Simulation summary

- Pb$_4$SSe$_2$Te in R-3m, rhombohedral, R3m ordering, 40% unlike pairs: SevenNet-l3i5 (machine-learned potential) energy relative to the R3m ordering with 20% unlike pairs 1.574 meV/atom
- magnesium beryllium zinc sulfide MgBe$_2$Zn$_2$S$_5$ in R3m, rhombohedral, R3m ordering, 30% unlike pairs: HSE energy relative to the R3m ordering with 20% unlike pairs -1.678 meV/atom
- Cd2HgZn2Te5 in R3m, R3m order with 10% unlike pairs: PET-OMat-S (machine-learned potential) energy relative to the R3m ordering with 20% unlike pairs -0.614 meV/atom
- scandium indium aluminum nitride ScIn$_2$Al$_2$N$_5$ in R3m, rhombohedral, R3m ordering, 40% unlike pairs: HSE (remark: doubtful: it includes the strain energy of another functional's geometry) energy relative to the R3m ordering with 20% unlike pairs -10.33 meV/atom
- Mg2HgZnS4 in R3m, R3m order with 30% unlike pairs: GGA-PBEsol energy relative to the R3m ordering with 20% unlike pairs 0.950 meV/atom